Calculated properties

Task: estimate the r2SCAN result for an oxygen divacancy in sapphire (Al$_2$O$_3$) (charge -2) (remark: leaves out electrons in basins with no nucleus).
Answer: 2-atom average of the Al net atomic charge (Bader) at 1.2 Å from the defect center 1.95 e, 2-atom average of the O net atomic charge (Bader) at 2.3 Å from the defect center -1.69 e, 2-atom average of the O net atomic charge (Bader) at 2.5 Å from the defect center -1.69 e, 2-atom average of the Al net atomic charge (Bader) at 2.7 Å from the defect center 2.44 e, 2-atom average of the O net atomic charge (Bader) at 3.0 Å from the defect center -1.66 e and 2-atom average of the Al net atomic charge (Bader) at 3.1 Å from the defect center 1.28 e